First-principles data

| Formula | Space group | Case | Functional | Remark | Result | observed |
|---|---|---|---|---|---|---|
| 2H-WSe2 | - | neutral W vacancy defect, W-rich environment, 24 atoms per supercell | SevenNet-0+D3(BJ) (machine-learned potential) | - | defect formation energy 2.87 eV | - |
| wurtzite-derived MgGeN2 | - | (100) surface, 11.1 Å thick | DFT (PBE) | - | electron affinity 3.55 eV | - |
| orthorhombic AuCuSb | No. 25 | neutral Au antisite on the Cu site (12-fold site), 24-atom supercell | r2SCAN meta-GGA | - | density of states within about 0.4 eV of the Fermi level 0.317 states/eV per atom | - |
| GeSb2SeTe3 | R3m | - | rev-vdW-DF2 | - | volume 29.8 Å³/atom | - |
| W2MoReS8 | Pm | sheet, 1 layer | r2SCAN+D3(BJ) | - | energy of formation -0.78 eV/atom | - |
| CuPt-ordered InGaAs2 | No. 160 | (11-20) surface, 8.4 Å thick | DFT (PBE) | - | mean distance to the nearest neighbour 2.522 Å; distance between the film's outermost nuclei 7.152 Å; shortest distance between two atoms 2.465 Å | - |
| monoclinic PtPdSe2S2 | No. 7 | - | GLLB-SC | - | mean electron mass 0.47 m_e | - |
| monoclinic Ta2NbVO10 | No. 6 | - | HSEsol | doubtful: it includes the strain energy of another functional's geometry | energy of mixing from Ta3NbO10 and NbV3O10 in the Pm structure 13.78 meV/atom | - |
| TaWMo | Fmm2 | (010) surface, 4.6 Å film | DFT-LDA | - | work function 4.47 eV | - |
| cubic CaHF | No. 216 | Ca-site La, 1 of 8 replaced | DFT (PBEsol) | - | lattice constant a 5.452 Å; mean distance from the doped site to its 8 nearest neighbours 2.413 Å; change in volume per atom 3.046 % | - |
| monoclinic CsAlS2 | No. 15 | - | DFT-LDA | - | hole mass (harmonic mean over directions) 1.698 m_e; highest zone-centre vibration of the computed cell 526.4 cm⁻¹ | - |
| orthorhombic Ag5PS4 | No. 36 | - | DFT (PBEsol) | - | volume 19.4 Å³/atom | - |
| body-centered cubic Ni | - | - | DFT-LDA | - | net moment 0.41 μB/atom | Ni (bcc, Im-3m): saturation moment per atom = 0.52 μB (film under 3.5 nm thick on GaAs(001)) |
| monoclinic GeSiO4 | No. 4 | (001) surface, 21.4 Å thick | PBE0@PBE | - | electron affinity 4.66 eV | - |
| CrOCl | Pmmn | sheet, 3 layers | rVV10 | - | cleavage energy 0.30 J/m2 | - |
| tetragonal Sc3InAl2Sb6 | No. 99 | neutral Al antisite on the In site, 48-atom supercell | DFT (PBE) | - | density of states within about 0.4 eV of the Fermi level 0.433 states/eV per atom | - |